PBEsol+U gives V6CO2 (P-31m) an average DOS within approximately ±0.2 eV of the Fermi level of 0.760 states/eV per atom.
HSE03+SOC gives BaAu2As2 (P21/m, no. 11) an average DOS within approximately ±0.2 eV of the Fermi level of 0.358 states/eV per atom.
vdW-DF3-opt2 gives Hf4PdGa (I422, no. 97) an average DOS within approximately ±0.2 eV of the Fermi level of 0.983 states/eV per atom.
optPBE-vdW predicts that rock-salt GaTe (under biaxial strain of +2.25% in the (001) plane, other dimensions fixed) has an average DOS within approximately ±0.2 eV of the Fermi level of 0.499 states/eV per atom, an average band velocity magnitude at EF of 9.259 10⁵ m/s, a total energy per atom referenced to zero strain of 7.146 meV per atom and a mean biaxial stress (tension positive) of 1.893 GPa.
rVV10 gives VSe2 (R3m) (at 4 GPa) an average DOS within approximately ±0.2 eV of the Fermi level of 0.448 states/eV per atom, an average band velocity magnitude at EF of 2.008 10⁵ m/s, a DOS spin polarization near EF of -61.85 % and a maximum site-projected spin moment of 0.839 μ_B.
r2SCAN+D3(BJ) gives hcp Au an average DOS within approximately ±0.2 eV of the Fermi level of 0.277 states/eV per atom and an average band velocity magnitude at EF of 13.99 10⁵ m/s.
LDA predicts that Mn2Ge (P63/mmc, no. 194) (under biaxial strain of +1% in the (0001) plane, other dimensions fixed) has an average DOS within approximately ±0.2 eV of the Fermi level of 0.998 states/eV per atom, a DOS spin polarization near EF of -28.18 % and a maximum site-projected spin moment of 2.724 μ_B.
rSCAN predicts that AuPbSb (F-43m, no. 216) has an average DOS within approximately ±0.2 eV of the Fermi level of 0.259 states/eV per atom and an average band velocity magnitude at EF of 6.771 10⁵ m/s.
SG4 gives Ga2AlP2As (P-3m1, no. 164) (cell parameters taken from In2AlP2As) an average DOS within approximately ±0.2 eV of the Fermi level of 0.484 states/eV per atom.
v2-sregTM predicts that GaB4P4Sb (Imm2, no. 44) has an average DOS within approximately ±0.2 eV of the Fermi level of 0.030 states/eV per atom.
revTPSS predicts that CaRu2SiP (I4mm) has an average DOS within approximately ±0.2 eV of the Fermi level of 0.535 states/eV per atom.
HISS gives CaPdRuGe2 (I-4m2, no. 119) an average DOS within approximately ±0.2 eV of the Fermi level of 0.216 states/eV per atom.
HSE06 gives MoPt2Se4Te2 (P-3m1, no. 164) an average DOS within approximately ±0.2 eV of the Fermi level of 0.241 states/eV per atom, a DOS spin polarization near EF of 54.38 % and a maximum site-projected spin moment of 2.295 μ_B.
LDA gives GaAl3N3Bi (P3m1, no. 156) an average DOS within approximately ±0.2 eV of the Fermi level of 0.172 states/eV per atom.
HISS+SOC gives Zn3Ga2 (P-3m1, no. 164) an average DOS within approximately ±0.2 eV of the Fermi level of 0.238 states/eV per atom.
r2SCAN gives SrZrCu2Zn2 (P-3m1, no. 164) an average DOS within approximately ±0.2 eV of the Fermi level of 0.630 states/eV per atom, an intraband plasma frequency ωp (isotropic average) of 4.293 eV, a basal-plane Drude plasma energy ħω_p of 5.077 eV, a ρ × λ (directional average) of 13.62 10⁻¹⁶ Ω m² and a ρ0λ within the basal plane of 9.974 10⁻¹⁶ Ω m².
rSCAN gives Ti6PtAu (Pm-3, no. 200) (cell parameters taken from Ti6PtIn) an average DOS within approximately ±0.2 eV of the Fermi level of 1.120 states/eV per atom.
HSE06 predicts that SrCa3Li2 (P4mm, no. 99) (cell parameters taken from SrCa3Zn2) has an average DOS within approximately ±0.2 eV of the Fermi level of 0.750 states/eV per atom.
optB86b-vdW predicts that CaRu2GeAs (I4mm, no. 107) (cell parameters taken from SrRu2GeAs) has an average DOS within approximately ±0.2 eV of the Fermi level of 0.589 states/eV per atom.
HSE03 gives K6Zn3O (C2/m, no. 12) (cell parameters taken from K6Hg3O) an average DOS within approximately ±0.2 eV of the Fermi level of 0.398 states/eV per atom.
HSE06 predicts that Sr2Ag (Pnnm) (at 1 GPa) (remark: doubtful: the k-mesh, or the interpolation on it, may be too coarse) has an average DOS within approximately ±0.2 eV of the Fermi level of 0.639 states/eV per atom.
HISS+SOC gives HfTiTe4 (P2/m, no. 10) (at p = 1.5 GPa) an average DOS within approximately ±0.2 eV of the Fermi level of 0.167 states/eV per atom.
SCAN predicts that CaPdPtGa2 (I-4m2, no. 119) has an average DOS within approximately ±0.2 eV of the Fermi level of 0.451 states/eV per atom.
r2SCAN gives infinite-layer SrCuO2 (shear strain of +4.5% between the [110] and [001] directions) an average DOS within approximately ±0.2 eV of the Fermi level of 0.173 states/eV per atom, an average band velocity magnitude at EF of 6.939 10⁵ m/s, a total energy per atom referenced to zero strain of 4.585 meV per atom and a σ_shear of 2.486 GPa.